Calculated properties

[ωB97X-D3(BJ)] reactant complex of the gas-phase reaction Al(CH3CH(CH3)O)(CH3)2 + Si(OH)2(OSiH3)2 → Al(OSi(OH)(OSiH3)2)(CH3)2 + CH3CH(CH3)OH, singlet; second reactant: a molecular model of a geminal silanol; surface modeled: silica: ΔS with respect to the free reactants at 298 K and 1 bar = -229.1 J/(mol K), r_Al–O (extra reactant–reactant bond) = 1.99 Å, MBO(Al–O) for the additional bond between reactants 1 and 2 = 0.47, Hirshfeld group charge Q of the atoms originating from the first reactant = -0.12 e
[r²SCAN] N vacancy in a TaN(001)/amorphous HfO2/TaN(001) stack with 4.8 more O per nm², electrode site coordinated to 6 Ta, 4.4 Å in from interface 1, density per area 8.0×10¹³ cm⁻² (remark: one site in one model): smallest Ta-Ta separation across the vacancy = 2.85 Å
[HSE06] cristobalite-like GeSe2 [I-42d], Sn on Ge's site (remark: a charge may not be stable): highest stable charge q = 0.00 e, lowest stable charge state = -2 e
[r²SCAN] wurtzite AlN with 16.7% Mg and 16.7% Si on the cation sublattice, fully relaxed, single Al32Mg8Si8N48 SQS, single domain (remark: not checked against measurements): stiffness matrix element C11 = 373 GPa, stiffness matrix element C12 = 130 GPa, stiffness matrix element C13 = 103 GPa, stiffness matrix element C33 = 347 GPa, stiffness matrix element C44 = 114 GPa
[ωB97M-V//ωB97X-D3(BJ)] gas-phase dissociative ionization e⁻ + MoCl3(OtBu) → MoCl2(OtBu)⁺ + Cl + 2 e⁻ (remark: not checked against measurements): 0 K thermochemical threshold energy = 11.09 eV
[HSE06 on r2SCAN geometries] non-crystalline In–Ga–Zn oxide with [In]:[Ga]:[Zn] = 1:1:2, In atom (neighbours O at 2.06, 2.08, 2.19 and 2.43 Å; nearest metal Zn at 3.11 Å; 2.04 Å from the defect) with the most spin in its sphere at an O vacancy (charge +1; the missing O was bonded to 1 In and 2 Zn; nearest metals Zn at 1.9 Å, In at 2.0 Å, Zn at 2.4 Å, Zn at 2.8 Å and In at 3.4 Å) (remark: not checked against measurements; a learned potential made the glass; this method's Ga and In couplings were 30 to 70% too small in two measured radicals; the isotropic part lacks core polarization; this form is never the stable one in HSE06): isotropic hyperfine parameter a for In-115 = 2891 MHz, weakest principal hyperfine coupling to the indium-115 nucleus = 2811 MHz, principal ¹¹⁵In hyperfine coupling constant of intermediate magnitude = 2817 MHz, ¹¹⁵In hyperfine interaction along the principal axis of strongest coupling = 3045 MHz
[HSE06 on r2SCAN geometries] amorphous indium gallium oxide with an atomic In:Ga ratio of 2:1, O atom (bonded to 2 In and 2 Ga; to 3 In and 1 Ga without the defect; 3.42 Å from the defect) at an O vacancy (charge 0; the missing O was bonded to 3 In and 1 Ga; nearest metals In at 1.7 Å, In at 2.0 Å, Ga at 2.2 Å, In at 2.7 Å and Ga at 3.3 Å) (remark: such values missed their lab check; a learned potential made the glass; includes a lasting rearrangement of the glass): ¹⁷O quadrupolar coupling constant C_Q = -2.24 MHz
[LC-ωPBE-D3(BJ)/SMD//B3LYP-D4] aqueous SiCl2(OH)-Cl + F⁻ reaction (Si–Cl scission), associative pathway, 3 additional explicit waters, etchant concentration 1 mol/L (remark: this method missed its lab check): Gibbs energy change ΔG for forming the prereaction complex from the separated reactants at 25 °C = 10.5 kJ mol⁻¹, relative Gibbs energy of TS1 (Si-F formation, 25 °C, separated reactants taken as zero) = 42.5 kJ mol⁻¹, Gibbs free energy of the intermediate (adduct) relative to the separated reactants at 25 °C = -20.6 kJ mol⁻¹, ΔG_TS2 relative to the free reactants (Si-Cl breaking, T = 25 °C) = -17.1 kJ mol⁻¹, relative free energy of the product complex (PC) at 25 °C, with the sum of the isolated reactants set to zero = -47.2 kJ mol⁻¹
[r²SCAN] Ge (Fd-3m) doped with 1.85 at.% substitutional B (8.1×10²⁰ cm⁻³), neutral dopants arranged periodically, fixed undoped r2SCAN cell, without spin-orbit interaction, Ec evaluated at L (remark: the same calculation in HSE06 missed its lab check): upward shift of the absorption onset energy = 0.639 eV, hole conductivity effective mass = 0.297 m₀, bare plasma energy = 1.94 eV
[scalar-relativistic CCSD(T)] isolated Si⁰–K⁰ atom pair, lowest-energy electronic solution found, vs. two non-interacting atoms (remark: not checked against measurements): pair interaction energy at an interatomic distance of 0.15 Å = 9544.1 eV, pair interaction energy at an interatomic distance of 0.2 Å = 5488.6 eV, pair interaction energy at an interatomic distance of 0.25 Å = 3456.8 eV, pair interaction energy at an interatomic distance of 0.3 Å = 2358.1 eV, pair interaction energy at an interatomic distance of 0.35 Å = 1709.2 eV, pair interaction energy at an interatomic distance of 0.4 Å = 1222.0 eV
[HSE06 + transition-state theory with r2SCAN prefactors] V_O in a-In-Ga-Zn-O (In:Ga:Zn = 2:1:1), sample #6, 171 atoms (remark: a learned potential made the glass; not checked against measurements): activation energy Ea for diffusion of the defect with charge +2 between 100 and 400 °C = 1.09 eV, common logarithm of the pre-exponential diffusion constant D₀ in cm² s⁻¹, charge state +2, 100 to 400 °C = -2.7
[RPBE//rev-vdW-DF2] the reaction Al(CH3CH(CH2)CH3)F* → AlF* + CH3CH(CH2)CH3* on Al/Rh-terminated RhAl(110) (remark: this method puts whole depositions too far uphill): energy change of the surface reaction, each species adsorbed on its own = 0.27 eV
[HSE06 + Boltzmann transport with a constant mean free path] Pt5TlAs [P4/mmm], r2SCAN structure (remark: the same calculation in r2SCAN missed its lab check; a component's sign depends on the scattering that is assumed): ordinary Hall coefficient R0 at 295 K in a weak field parallel to a (negative for electron-like carriers) = -4.57 ×10⁻¹⁰ m³/C, ordinary Hall coefficient R0 in the low-field limit (T = 295 K, H ∥ c, negative for electrons) = 2.92 ×10⁻¹⁰ m³/C, direction-averaged initial slope dρ_H/dB of the ordinary Hall resistivity at 295 K (negative if electron-like) = -2.08 ×10⁻¹⁰ m³/C
[rev-vdW-DF2] a bilayer of α-In2Se3-type Ga2Se3 (fourfold side up) on α-In2Se3-type Ga2Se3 (fourfold side down) in AbBcA BaCcB stacking, sites lettered from the bottom, anions in capitals (remark: not checked against measurements): VB edge position relative to E_vac on the upper side = -5.010 eV, EC − E_vac,top = -4.318 eV
[rev-vdW-DF2] NH3 on EtCp-precovered Ir(111) (1.2 EtCp/nm²), 1.61 nm² surface supercell: smallest bond length between N of the adsorbate and Ir of the surface = 2.15 Å, maximum N–H bond distance in the adsorbate = 1.03 Å
[r2SCAN on r2SCAN+rVV10 geometries] bare (-111) surface of monoclinic ZrO2, Cl atom (in Cl3Hf; bonded to Hf, and to Zr of the surface; Cl-Hf 2.49 Å, Cl-surface Zr 2.81 Å) of the adsorbed product of the step HfCl4 → HfCl3* + Cl*, θ = 0.75 nm⁻² (remark: the product may have lower forms): ground-state q_Bader(Cl) = -0.69 e, Cl Bader charge (core-hole state, incl. hole charge) = 0.04 e, Bader electrons gained by the adsorbate upon core-hole creation (overestimates the charge transfer) = 0.21
[r2SCAN+rVV10] tricarbonyl(2,3-dimethylbutadiene)ruthenium adsorbed on amorphous Si2N2O with 1.7 NH2, 3.4 OH and 3.4 NH per nm², coverage 0.85 per nm², intact (remark: one small patch, and a learned potential made the glass; the surface is metastable, as it has a lower form): surface deformation energy = 0.05 eV, adsorbate distortion energy = 0.05 eV, interaction term of the adsorption energy, with adsorbate and surface in their deformed geometries = -0.92 eV, ΔEc,nl on adsorption (nonlocal dispersion term) = -0.54 eV
[scalar-relativistic LDA] homonuclear pair of neutral silicon atoms in isolation, classical trajectories on the repulsive branch of the lowest potential curve found, at the stated c.m. energy (remark: not checked against measurements): momentum-transfer cross section at 100 eV = 2.69 Å², momentum-transfer cross section at 300 eV = 1.45 Å², momentum-transfer cross section at 1000 eV = 0.672 Å², momentum-transfer cross section at 3000 eV = 0.267 Å²
[r2SCAN ΔSCF on HSE06 geometries] interface model of orthorhombic Hf0.5Zr0.5O2(100) on a-SiO2, O atom (bonded to 2 Zr at 2.04 to 2.25 Å and 2 Hf at 2.24 to 2.28 Å; 2.3 Å from the defect's centre; 2.4 Å into the orthorhombic Hf0.5Zr0.5O2 from the interface) at an O vacancy (charge 0; 3.0 Å into the orthorhombic Hf0.5Zr0.5O2 from the interface) in a stack (remark: atoms' shifts narrowly missed their lab check; one small model of the interface; the alloy is an ordered stand-in): O 1s core-level shift relative to the same atom in the defect-free structure = 0.00 eV
[HSE06 ΔSCF on r2SCAN geometries] amorphous gallium zinc oxide with an atomic Ga:Zn ratio of 1:1, Ga atom (with a share of the trapped electrons; neighbours O at 1.83, 1.85 and 1.92 Å; nearest metal Zn at 2.51 Å; 1.6 Å from the defect) at an O vacancy holding one H (charge -1; as H on metal; the missing O was bonded to 2 Ga and 2 Zn; nearest metals Ga at 1.5 Å, Ga at 1.6 Å, Zn at 1.9 Å, Zn at 2.4 Å and Zn at 2.9 Å) (remark: not checked against measurements; a learned potential made the glass; metals trap two of the electrons, and in HSE06 such forms are almost never as stable as charge +1; without the cell's charged background, about 0.2 eV higher per unit of positive charge): Ga 2p binding energy relative to the average for gallium in the defect-free film = -0.38 eV
[RPBE//rev-vdW-DF2] the reaction Ru(EtCp)2* → Ru(cyclo[C(CHCH3)CHCHCHCH])(EtCp)* + H* on Ru(0001): ETS relative to the gas-phase reactant = 1.27 eV
[ωB97X-D3(BJ)] gaseous Zn(GeH3)Cl⁻, doublet, anion of: chloro(germyl)zinc: R_Zn–Ge = 2.486 Å, R_Zn–Cl = 2.287 Å, ∠Cl–Zn–Ge = 118 deg
[r2SCAN on HSE06 geometries] sapphire (alumina), carbon-on-aluminum substitution adjacent to a nitrogen-on-oxygen substitution, charge +1, spin 1/2, about C1 symmetry, nucleus: O with 1 C at 1.31 Å and 2 Al at 2.02 to 2.21 Å, 2.3 Å from the atom with the most spin (remark: this charge is never the stable one): ¹⁷O CQ = -8.38 MHz, spin-up minus spin-down electron count in the atom's Voronoi cell = 0.036 electrons
[ωB97M-V//ωB97X-D3(BJ)] gas-phase dissociation GaMe2(NCO) → GaMe2 + NCO (remark: not checked against measurements): 0 K bond dissociation energy = 4.66 eV